DFT results

[SevenNet-0 (machine-learned potential)] Ni2SbAsO8 (Imm2) (remark: without LO-TO splitting): highest zone-center phonon frequency = 702 cm-1
[DFT-PBEsol] AuAs3O6 (P2/m) (remark: without LO-TO splitting): highest zone-center phonon frequency = 630 cm-1
[MACE-MPA-0 (machine-learned potential)] Li2Ba7Sn2P12O40 (P-1) (remark: without LO-TO splitting): highest zone-center phonon frequency = 1169 cm-1
[DFT (r2SCAN)] Ru3Ge (Fm-3m) (remark: doubtful; without LO-TO splitting): highest zone-center phonon frequency = 185 cm-1
[MACE-MPA-0 (machine-learned potential)] WCo4Pt (F-43m) (remark: without LO-TO splitting): highest zone-center phonon frequency = 286 cm-1
[SevenNet-l3i5 (machine-learned potential)] Ca2CuWO6 (C2/m) (remark: without LO-TO splitting): highest zone-center phonon frequency = 771 cm-1
[PET-OMAD-S (machine-learned potential)] ZrGeSi2O8 (P3) (remark: without LO-TO splitting): highest zone-center phonon frequency = 1160 cm-1
[PET-OMAD-S (machine-learned potential)] CuCN2 (R-3m) (remark: without LO-TO splitting): highest zone-center phonon frequency = 1928 cm-1